Ca3Cu2O5 (Immm) / hybrid DFT (HSE06) / theoretical band gap 0.00 eV